Simulation summary

WOCl4 (I4) by r2SCANh (remark: without LO-TO splitting) → top zone-centre optical mode 865 cm^-1
L12 CrPt3 by HSE06 hybrid DFT → formation energy per atom -0.34 eV atom⁻¹